DFT-LDA gives monoclinic KFeSe₂ (C2/c, #15) (+1.5% biaxial strain in the (001) plane) (remark: doubtful) a m_e* of 2.45 m0. r2SCAN+rVV10 gives orthorhombic Sr₂HfTiO₆ (Pmm2, #25) (+1.5% biaxial strain in the (010) plane) a m_e* of 1.77 m0. DFT (PBEsol) predicts that tetragonal Pb₂BiTaO₆ (I4/m, #87) has a m_e* of 0.39 m0. PBE+D3(BJ) predicts that monoclinic Bi₂Sb₂S₃Te₃ (Cm, #8) (-2% biaxial strain in the (010) plane) has a m_e* of 0.18 m0. DFT (PBEsol) gives monoclinic YGaAl₄N₆ (Cm, #8) (+1.5% biaxial strain in the (100) plane) a m_e* of 0.26 m0. DFT (PBE) gives tetragonal magnesium hafnate (P4mm, #99) (on the lattice of MgTiO3) a m_e* of 0.40 m0. mBJ gives cubic zirconium(IV) iodide (P4̄3m, #215) (+2% biaxial strain in the (001) plane, other dimensions held) (remark: doubtful) a m_e* of 2.42 m0. GLLB-SC predicts that tetragonal zirconium oxide sulfide has a m_e* of 0.42 m0. vdW-DF-cx predicts that ZrGeO4 (Cmmm) has a m_e* of 0.36 m0. DFT (PBE) gives tetragonal HfZr₃S₈ (P4̄2m, #111) a m_e* of 0.48 m0. r2SCAN meta-GGA predicts that In2Ga3AsN4 (P1) (+1.6% uniaxial strain along [001]) has a m_e* of 0.06 m0. r2SCAN meta-GGA predicts that tetragonal BaCu₂O₂ (I4₁/amd, #141) (-1.5% biaxial strain in the (100) plane) has a m_e* of 0.36 m0. DFT (PBEsol) gives InScN2 (P3m1) (+2% biaxial strain in the (0001) plane, other dimensions held) a m_e* of 0.19 m0. rSCAN gives orthorhombic hafnium titanate (Pmmm, #47) (-1.5% uniaxial strain along [010]) (remark: doubtful) a m_e* of 0.94 m0. WC gives CdZn3Te4 (Cm) (-2.25% biaxial strain in the (001) plane) a m_e* of 0.08 m0. mBJ gives cubic perovskite silver metaniobate a m_e* of 0.50 m0.